Simulation summary

| Crystal | Symmetry | Case | Functional | Nearest-neighbor Co-As distance (charge state 0) [Å] | Co displacement from the ideal lattice site, charge state 0 [Å] | Nearest-neighbor Co-As distance (charge state -1) [Å] | Co displacement from the ideal lattice site, charge state -1 [Å] |
|---|---|---|---|---|---|---|---|
| Ga7AlAs8 | F-43m | Co on Ga's site, an ordered alloy, on the 4a site with 4 As neighbours at a mean 2.46 Å | DFT-r2SCAN | 2.34 | 0.04 | 2.37 | 0.04 |